According to r²SCAN+rVV10, the band of the rock of NH2 bonded to Si (3 modes per cell) at the reacting site after the step N-H* + Hf(MeCp)2Me(OMe) → N-Hf(MeCp)2(OMe)* + CH4 on β-Si<sub>3</sub>N<sub>4</sub>(0001) functionalized with NH<sub>2</sub> at 6.0/nm² and NH at 6.0/nm² (1.5 nm² cell) (remark: the product may have lower forms) has a share of the named motion in the band of 80 %.